First-principles data

compound  system  method  remark  result
Br2 adsorbed on Si0.5Ge0.5(100)-(2×1), with one H on each dimer atom  coverage 0.82 per nm², intact  r²SCAN+rVV10  one random arrangement of the alloy; at best metastable, as a reacted form is lower in r2SCAN+rVV10  min. d(Br–H), adsorbate Br to surface H 2.01 Å; largest-magnitude change in Br-Br bond length on adsorption (signed) 0.099 Å
amorphous In-Ga-Zn oxide (In:Ga:Zn = 3:1:2)  O atom (bonded to 1 In, 1 Ga and 2 Zn; to 2 In and 2 Zn without the defect; 3.64 Å from the defect) at an O vacancy holding two H (charge 0; as two H on metals; the missing O was bonded to 2 In and 1 Ga; nearest metals In at 1.8 Å, Ga at 2.1 Å, In at 2.4 Å, Ga at 3.1 Å and Zn at 3.4 Å)  LAK on r²SCAN geometries  such values missed their lab check; a learned potential made the glass; includes a lasting rearrangement of the glass  ¹⁷O NMR quadrupolar coupling parameter C_Q 2.78 MHz